Computed values

At the a fit to the RPA's screening (on r2SCAN's bands) level, Cs2MgSnTe4 (I-42m) shows a screening wave vector of 1.12 Å⁻¹. According to the study of doping limits (r2SCAN, against HSE06's band edges), orthorhombic ZnSnN2 (Pna21) has an n-type doping limit (E$_{CBM}$ − E$_{F}$) of -0.97 eV, an E$_{pin}$(p-type) − E$_{VBM}$ of 0.90 eV and a higher of the two doping limits, each measured into the gap from its band edge of 0.90 eV.